Formula; Symmetry; System; Method; Remark; Result
Sr3SnV12O32; Cm, #8; -; r²SCAN+U; the magnetic order is undecided; total magnetic moment per atom 0.1 μB per atom
Li3YNi8; R3m, #160; (10-14) slab; DFT (r2SCAN); -; surface energy per unit area 1.7 J m-2
Zr3BiTe; P2_1/m, #11; -; r²SCAN+rVV10; -; total magnetic moment per atom 0.0 μB per atom
Ba3Au4Sb4; Immm; (011) surface; r²SCAN+rVV10; -; surface energy per unit area 0.7 J m-2
ZrTa3N6; P2_1/m, #11; -; DFT (r2SCAN); -; formation enthalpy -1.4 eV per atom
HfTi4N4; C2/m, #12; -; DFT (r2SCAN); -; formation enthalpy -1.8 eV per atom
Hf2TiN2; R-3m, #166; (01-15) slab; DFT (r2SCAN); -; E_vac − EF 3.6 eV
Li2SnSiS4; I-42m, #121; -; r²SCAN+rVV10; -; "crystallographic density Dx 3.06 g/cm³; formation energy ΔEcp relative to the most competing phases 25 meV atom⁻¹; E_coh 3.99 eV per atom"